Computed values

[r2SCAN] ScHf3N4 [Pm-3m]: G-modulus = 184 GPa, modulus of elasticity in tension = 449 GPa, Poisson's ratio σ = 0.22, density ρ = 11.5 g/cm^3, incompressibility K = 268 GPa, A^U = 0.15
[r2SCAN] AgPdZr₄ [P4/mmm, tetragonal]: G-modulus = 45.4 GPa, modulus of elasticity in tension = 121 GPa, Poisson's ratio σ = 0.33, density ρ = 7.75 g/cm^3, incompressibility K = 118 GPa, A^U = 1.4
[r2SCAN] MgO₆RhSr₂ [I4/m, tetragonal]: G-modulus = 53.2 GPa, modulus of elasticity in tension = 142 GPa, Poisson's ratio σ = 0.33, density ρ = 5.45 g/cm^3, incompressibility K = 139 GPa, A^U = 0.48
[r²SCAN+rVV10] boron disulfide (BS₂) [P2₁/c, monoclinic]: G-modulus = 10.9 GPa, modulus of elasticity in tension = 27.0 GPa, Poisson's ratio σ = 0.25, density ρ = 2.04 g/cm^3, incompressibility K = 13.8 GPa, A^U = 4.5 [experiment: BS2 (phase not stated): density = 1.96 g/cm³]
[r2SCAN] Ca4MgZn3 [R-3m]: G-modulus = 20.4 GPa, modulus of elasticity in tension = 50.8 GPa, Poisson's ratio σ = 0.24, density ρ = 3.05 g/cm^3, incompressibility K = 33.2 GPa, A^U = 1.0
[r2SCAN] La₅SrZn₆ [Cmmm, orthorhombic]: G-modulus = 24.8 GPa, modulus of elasticity in tension = 63.0 GPa, Poisson's ratio σ = 0.27, density ρ = 6.05 g/cm^3, incompressibility K = 45.5 GPa, A^U = 0.53
[r2SCAN] AgCo₂In₂Sc₅ [P4/mbm, tetragonal]: G-modulus = 33.3 GPa, modulus of elasticity in tension = 88.2 GPa, Poisson's ratio σ = 0.32, density ρ = 5.77 g/cm^3, incompressibility K = 82.3 GPa, A^U = 0.66
[r2SCAN] AlBa₂In₃Zn₄ [P4̄m2, tetragonal]: G-modulus = 24.6 GPa, modulus of elasticity in tension = 63.1 GPa, Poisson's ratio σ = 0.28, density ρ = 6.09 g/cm^3, incompressibility K = 47.6 GPa, A^U = 0.20
[r2SCAN] Ca₄GeSb [P4/mmm, tetragonal]: G-modulus = 24.1 GPa, modulus of elasticity in tension = 59.8 GPa, Poisson's ratio σ = 0.24, density ρ = 3.06 g/cm^3, incompressibility K = 38.0 GPa, A^U = 0.35
[r²SCAN+rVV10] C₂₀H₂₂N₂O₁₀ [P1̄, triclinic]: G-modulus = 7.7 GPa, modulus of elasticity in tension = 20.1 GPa, Poisson's ratio σ = 0.31, density ρ = 1.63 g/cm^3, incompressibility K = 13.8 GPa, A^U = 5.4
[r2SCAN] AlCo₆Si [P4/mmm, tetragonal]: G-modulus = 105 GPa, modulus of elasticity in tension = 270 GPa, Poisson's ratio σ = 0.28, density ρ = 7.73 g/cm^3, incompressibility K = 208 GPa, A^U = 1.0
[r2SCAN] Ru₅SiTi₄ [P4/mmm, tetragonal]: G-modulus = 124 GPa, modulus of elasticity in tension = 317 GPa, Poisson's ratio σ = 0.28, density ρ = 8.61 g/cm^3, incompressibility K = 241 GPa, A^U = 0.35